Within r2SCAN+rVV10//rev-vdW-DF2, the reaction Ni(dmap)2* + H* → Ni(dmap)* + Hdmap* on Ni/Si-terminated NiSi(111) (Hdmap: 1-dimethylamino-2-propanol, dmap: 1-dimethylamino-2-propoxide) (remark: this method puts whole depositions too far uphill) is found to have a ΔE of reaction with adsorbates at infinite separation of 0.35 eV.
Within PBEsol on HSE06 geometries, the Mn-N pair (Mn<sub>Ga</sub>–N<sub>i</sub>) in GaN (charge +1, spin 2, about Cs symmetry, nucleus: Ga with 4 N at 1.89 to 1.91 Å, 3.54 Å from the atom with the most spin) (remark: a state with opposed spins is lower; not HSE06's ground state; the isotropic part lacks core polarization) is found to have a ⁶⁹Ga isotropic hyperfine coupling of -8.80 MHz and a Ga-69 dipolar hyperfine constant A<sub>dip</sub> (A∥ = A<sub>iso</sub> + 2A_dip) of -0.47 MHz.
Within TASK on r2SCAN+rVV10 geometries, a Pca2_1 Hf<sub>0.5</sub>Zr<sub>0.5</sub>O<sub>2</sub>(111) ferroelectric capacitor with Rh(111) electrodes under short-circuit boundary conditions (6 cation planes thick, ordered alloy, fcc Rh strained to fit the film, abrupt single-domain model, polarization counted from cubic fluorite, with 1/2 O removed and 1/2 N added for each outermost cation at its top interface) (remark: not checked against measurements; such voltages were far off in lab checks, mostly with the wrong sign) is found to have a built-in bias from the top-minus-bottom electron barrier difference at zero electric displacement of -0.34 V.
Within r2SCAN+rVV10, a C atom (in C5H5Co; bonded to H, 2 C and Co; one of 5 alike) of the adsorbed product of the step CoCp2 → Co(C5H5)* + C5H5* on clean (110) surface of tungsten (at a coverage of 0.88/nm²) (remark: the product may have lower forms) is found to have a C-H bond distance of 1.08 Å, a lower end of the C–C bond-length range of 1.42 Å, a maximum C–C bond length of 1.43 Å, a C-Co bond distance of 2.10 Å and a height relative to the topmost heavy atom of the surface before adsorption of 3.5 Å.
The La-H pair (La<sub>Zr</sub>–H<sub>i</sub>) in zircon (ZrSiO<sub>4</sub>) (charge +2, spin 1, about C1 symmetry, nucleus: Si with 4 O at 1.60 to 1.64 Å, 1.64 Å from the atom with the most spin) was studied in r2SCAN on HSE06 geometries (remark: the defect's images may have set the spin's place; the isotropic part lacks core polarization), where its ²⁹Si isotropic hyperfine coupling constant equals 13.0 MHz and its ²⁹Si anisotropic hyperfine parameter b (with A∥ = a + 2b) equals -0.18 MHz.
Within HSE06 on r2SCAN geometries, an O atom (bonded to 3 Ga and 1 Zn; 3.51 Å from the defect) at interstitial H (charge +1; as a hydroxyl; nearest metals Ga at 2.4 Å, Zn at 2.5 Å, Ga at 2.6 Å, Ga at 3.0 Å and Ga at 3.1 Å) in amorphous gallium zinc oxide with an atomic Ga:Zn ratio of 2:1 (remark: such values missed their lab check; a learned potential made the glass) is found to have a ¹⁷O NMR quadrupolar coupling parameter C_Q of 2.22 MHz.
Within r2SCAN+rVV10, polar orthorhombic (Pca21) HfO2 with La on 6.25% of the cation sites and compensating vacancies on 1.56% of the O sites ((111) film at -2% biaxial strain, one quasi-random Hf30La2O63 cell, uniform polarization reversal with oxygen crossing the cation planes, through Pbcm) is found to have a mean anion–cation relative displacement of 0.659 Å and an effective charge per anion over the polarisation reversal path of -2.05 e.
the cleavage of the Ga–O bond by aqueous HF<sub>2</sub>⁻ in the GaF<sub>2</sub>(H<sub>2</sub>O)-OGa(OH)<sub>2</sub>(H<sub>2</sub>O) cluster model of Ga<sub>2</sub>O<sub>3</sub> (with 3 extra explicit water molecules and 1 M etchant, route where the new group first attaches to the metal) was studied in PBE0-D3(BJ)/SMD//B3LYP-D4 (remark: this method missed its lab check; includes the metal's uptake of water; the metal may hold too few waters; forms with a further bridge, which can be much lower, were left out), where its free energy of intermediate 1 (bond not yet cleaved, new ligand other than water bound to the metal) at 25 °C with respect to the separated reactants equals -27.4 kJ mol⁻¹.
cubic BN (F-43m) with Si on 1.56% of the B sites (1.3×10²¹ cm⁻³) (periodic array of neutral dopants, at the undoped r2SCAN lattice, no spin-orbit coupling) was studied in HSE06 on r2SCAN geometries (remark: not checked against measurements), where its number of free electrons per dopant atom equals 1 and its computed forbidden energy gap of the dopant-free host equals 5.786 eV.
O on N's site next to Zn on Al's site in wurtzite AlN (space group P63mc) (charge 0) was studied in DFT (r2SCAN), where its avg. Bader charge (2 Al sites, 3.9 Å from defect center) equals 2.41 e.
Within DD-PBE0 on r2SCAN+rVV10 geometries, (Y, Cl) co-doped rutile TiO<sub>2</sub> with 1 Y replacing Ti and 1 Cl replacing O in 16 formula units (space group Cm, lowest-energy configuration sampled, fully relaxed at zero pressure) (remark: not checked against measurements; the rutile cell can't hold a distortion that may lower it) is found to have a computed energy gap of 3.34 eV.
One impact of a neutral 15 eV Ar atom on clean TiN(100) surface (polar angle 0°, impact parameter 1.08 Å relative to the outermost N and 1.12 Å relative to Ti 0.2 Å below the top, 0 K, depth referenced to the highest host atom (negative above)) was studied in r2SCAN molecular dynamics (remark: one trajectory, not a mean), where its slab kinetic energy at 182.2 fs equals 4.74 eV.
gaseous Ti(NMe2)3(OSiH3) (name: tris(dimethylamido)(siloxo)titanium) was studied in binary-encounter-Bethe (BEB) theory on Hartree-Fock orbitals with an ωB97M-V threshold (remark: not checked against measurements), where its ⟨σ<sub>ion</sub> v⟩ for Maxwellian electrons at kT_e = 2 eV equals 1.1e-15 m³/s, its ⟨σ<sub>ion</sub> v⟩ for Maxwellian electrons at kT_e = 3 eV equals 7.2e-15 m³/s, its ⟨σ<sub>ion</sub> v⟩ for Maxwellian electrons at kT_e = 5 eV equals 4.2e-14 m³/s and its ⟨σ<sub>ion</sub> v⟩ for Maxwellian electrons at kT_e = 10 eV equals 2.2e-13 m³/s.
The Y-vacancy pair (Y<sub>Zr</sub>–V<sub>O</sub>) in monoclinic ZrO<sub>2</sub> (charge 0, spin 1/2, on the O site with 3 Zr at a mean 2.09 Å, about C1 symmetry, nucleus: Zr with 6 O at 2.05 to 2.27 Å, 3.49 Å from the atom with the most spin) was studied in DD-PBE0 on HSE06 geometries (remark: not checked against measurements), where its ⁹¹Zr quadrupole coupling constant C<sub>Q</sub> equals -45.4 MHz.
interstitial O in amorphous In-Ga-Zn oxide (In:Ga:Zn = 10:1:1) (at a site where it rests at charge 0 as a peroxide ion, with O bonded to In at 2.17 Å, In at 2.21 Å, and O bonded to In at 2.16 Å, In at 2.24 Å, Fermi level at the conduction band minimum, against ½O2) was studied in HISS (remark: a learned potential made the glass; not checked against measurements, and a related check on crystals missed; one site in one model), where its formation energy in charge state -2 equals -0.97 eV.
Within DFT (r2SCAN), vacancy-assisted vanadium migration in HfB<sub>2</sub> (space group P6/mmm) (replacing hafnium, with a hafnium-site vacancy as its partner) (remark: not checked against measurements; activation energies built on it missed their lab check) is found to have a migration barrier within the (001) plane of 5.99 eV, an upper bound on the migration barrier for three-dimensional diffusion of 8.95 eV and a highest saddle-point energy for solute jumps, relative to the most stable solute–vacancy pair of 5.08 eV.
the gas-phase protolysis SiH(CH3)2(OH) + H2O → SiH(CH3)(OH)2 + CH4 was studied in r2SCAN-D4//ωB97X-D3(BJ), where its Δ<sub>r</sub>H(298 K) equals -115.7 kJ mol⁻¹.
Within HSE06-D3(BJ)//r2SCAN+rVV10, the reaction PdI* + Cl* → Pd vacancy + PdClI(g) at a top Pd atom (originally bonded to 4 Cl) on α-PdCl2(110) (1.55 nm² cell) (remark: not checked against measurements; another spin state is close in energy) is found to have an etch product desorption energy of 5.78 eV.
Within transition-state theory on RPBE//r2SCAN+rVV10, the reaction Al-O-H* + GaMe3 → Al-O-GaMe2* + CH4 (next cycle's ligand exchange; following O-H* + AlMe3 → O-AlMe2* + CH4 and then O-AlMe2* + H2O → O-AlMe(OH)* + CH4 and then O-AlMe(OH)* + H2O → O-Al(OH)2* + CH4; the grafted Al is bonded to one O and one OH of the surface) on (101) surface of α-cristobalite SiO<sub>2</sub> with 4.9 Q³ silanols per nm² (1.63 nm² surface cell) (remark: r2SCAN+rVV10 missed its lab check on barriers; the reference surface relaxed to a lower form; the starting fragment isn't quite the equation's) is found to have a log10(r/s⁻¹) per free site from the gas at 1 Torr and 400 °C of -0.2, a common logarithm of the rate coefficient in s⁻¹ for reaction from the adsorbed state at T = 100 °C of 10.7 and a common logarithm of the rate coefficient in s⁻¹ for reaction from the adsorbed state at T = 200 °C of 11.3.
Within DD-PBE0 + transition-state theory with r2SCAN prefactors, H at an interstitial site in amorphous Ga-Zn oxide (Ga:Zn = 1:5 at. ratio) (structure 4, 150 atoms per cell) (remark: a learned potential made the glass; the activation energy is too high, to judge by measurements) is found to have a log10(D [cm²/s]) (q = +1, T = 100 °C) of -15.9.
Within r2SCAN on HSE06 geometries, Si on Hf's site next to Ta on Hf's site in monoclinic HfO2 (space group P21/c) (charge 0, spin 1/2, about C1 symmetry, nucleus: Ta with 7 O at 1.97 to 2.24 Å, part of the defect, 4.0 Å from the atom with the most spin) is found to have a net unpaired spin inside the atomic Voronoi polyhedron of 0.017 electrons.
interstitial H in amorphous In-W oxide (In:W = 14:1) (156-atom sample no. 3) was studied in hybrid DFT (HSE06) (remark: a learned potential made the glass; not checked against measurements; the RPA puts such levels lower in energy; the trap may ionise in a larger cell), where its trap depth below E<sub>C</sub> of the (+1/-1) level, with the energetically preferred site taken for each charge equals -0.98 eV.
Within RPBE//rev-vdW-DF2, H* on Ir(111) with 5.0 pre-adsorbed CH<sub>3</sub>C* per nm² (1.61 nm² surface supercell) (remark: the same calculation in rev-vdW-DF2 missed its lab check on clean surfaces; the clean surface's cell may differ in width) is found to have an adsorption energy difference from the bare surface (positive if weaker) of 0.11 eV.
Within DFT (r2SCAN), an O atom (bonded to 1 In and 2 Ga; to 3 Ga without the defect; 1.45 Å from the defect) at an O vacancy (charge +2; the missing O was bonded to 1 In and 2 Ga; nearest metals In at 1.9 Å, Ga at 2.5 Å, Ga at 2.6 Å, Ga at 3.0 Å and Ga at 3.3 Å) in a-InGaZnO (In:Ga:Zn = 2:3:1) (remark: such values missed their lab check; a learned potential made the glass) is found to have a ¹⁷O NMR quadrupolar coupling parameter C_Q of 4.96 MHz and a η<sub>Q</sub> of 0.50.
the post-reaction complex for the gas-phase ligand metathesis RhH<sub>2</sub>Cl + BH<sub>3</sub> → RhH<sub>3</sub> + BH<sub>2</sub>Cl (spin-zero state) was studied in ωB97X-D3(BJ), where its d(B–Cl) for the bond formed by the reaction equals 1.83 Å and its Mayer bond order of the B–Cl bond formed in the reaction equals 1.01.
Within binary-encounter-Bethe (BEB) theory on Hartree-Fock orbitals with an ωB97M-V threshold, gaseous ZrMe2 (name: dimethylzirconium) (remark: not checked against measurements; a ground state's spin is unsure) is found to have a total electron impact ionisation cross-section at 8 eV of 0.639 Å², a total electron impact ionisation cross-section at 10 eV of 1.46 Å² and a total electron impact ionisation cross-section at 12 eV of 2.56 Å².
Experimentally, RuO2 (P42/mnm) has a work function of 4.95 eV (uniformly oxidised above 600 C). The (100) surface of RuO2 (space group P42/mnm) (rutile-type structure, 17.9 Å slab, relaxed in the 1×1 cell, cut between atomic planes 0.50 Å apart, with O outermost on both sides) was studied in DFT (r2SCAN), where its work function φ equals 5.78 eV.
Within rev-vdW-DF2//r2SCAN+rVV10, the hydroxylated (111) surface of MgO bearing 13.1 bridging OH groups per nm², following replacement of 3.3 of these groups per nm² with fluorine (surface unit cell of 0.92 nm²) is found to have a ΔV<sub>vac</sub> relative to the unmodified surface, referenced to the bulk-like potential in the slab interior of 0.81 eV.
Within HSE06 on r2SCAN+rVV10 geometries, cation–anion codoped Pca2₁ Hf<sub>0.5</sub>Zr<sub>0.5</sub>O<sub>2</sub> (Gd on 12.5% of cation sites, F on 6.25% of anion sites) (0 GPa, one Hf<sub>14</sub>Zr<sub>14</sub>Gd<sub>4</sub>O<sub>60</sub>F<sub>4</sub> quasirandom supercell, lowest of the unconstrained ferroelectric switching paths found, 32 formula units) (remark: 4f levels left out) is found to have a computed energy gap (at the transition state) of 5.75 eV.
Within optB88-vdW//rev-vdW-DF2, CH3 adsorbed on Si-terminated tetragonal MoSi2(112) precovered with 1.8 C6H6 per nm² (1.65 nm² cell) (remark: the same calculation in rev-vdW-DF2 missed its lab check on clean surfaces; an adsorbed state may be short-lived) is found to have an adsorption energy E<sub>ads</sub> (negative = bound) of -2.58 eV.
Within DFT (r2SCAN), wurtzite-type GaN with calcium substituted on 8.33% and silicon on 8.33% of the cation sites ((0001)-oriented film at +2% epitaxial strain, biaxial, one Ga<sub>40</sub>Ca<sub>4</sub>Si<sub>4</sub>N<sub>48</sub> special quasirandom structure, uniform switching through the hexagonal layered (h-BN-type) phase) (remark: not checked against measurements) is found to have a ΔE<sub>sw</sub> (switching barrier) of 449.2 meV per formula unit, an energy of the polarization-reversed state with respect to the starting state, for a fixed dopant arrangement of 1.4 meV per formula unit and a switched charge density along c divided by two (P<sub>s</sub>) of 124.6 μC/cm².
An ordered monolayer of the thiol C6H6S (R-SH → RS* + H*, R = phenyl, H* on a surface anion) on bare tetragonal SrTiO3(001), SrO-ended (areal density 4.95 nm⁻², 3-molecule supercell) was studied in rev-vdW-DF2 (remark: this kind of calculation missed its lab check; such tilts were far too large; protons moved, so the layer isn't quite the equation's product), where its average chain tilt angle with respect to the surface normal equals 26.3 deg.